Simulation summary

Q: What does DFT-HSE06 give for an O vacancy near the interface of SiO2 on the polar faces of 4H-SiC (model 3) (3.8 Å into the amorphous SiO2 from interface 1, the Si face, (0001), of 4H-SiC against SiO2, at a site bonded to 2 Si) (remark: one site in one model)?
A: The spin-only total magnetic moment of the supercell, charge state 0 is 0.00 μB and the smallest Si-Si interatomic distance across the vacant site (charge state 0) is 2.50 Å.